Simulation summary

Crystal  Symmetry  Method  Result
Fr₂SrNb₂O₇  C2/m, #12  r²SCAN  n-type DOS effective mass 1.3 m₀; CB effective density of states at 300 K 3.6e+19 cm⁻³; energy distance from the lowest conduction band to the next 0.08 eV; effective mass (holes) 3.2 m₀; m*_DOS,h 6.6 m₀; VB effective density of states at 300 K 4.2e+20 cm⁻³
Li₂ScInS₄  P2/m, #10  r²SCAN  minimum Sc–S interatomic distance 2.59 angstrom; minimum In–S interatomic distance 2.61 angstrom; minimum Li–S interatomic distance 2.64 angstrom